Simulation summary

crystal; space group; system; functional; result
Mg2SnGeN4; Pmn21; carbon on the nitrogen site, site 4b at 0.23 0.82 0.11; HSE06 hybrid DFT; "transition level above valence band (+3/+2) 0.22 eV; transition level below conduction band (+3/+2) 2.51 eV; transition level above valence band (0/-1) 1.77 eV; transition level below conduction band (0/-1) 0.96 eV"
Zn4P6N12S; I-43m; nitrogen-on-sulfur antisite; DD-RSH-CAM; "transition level above valence band (0/-1) 2.29 eV; transition level below conduction band (0/-1) 4.56 eV"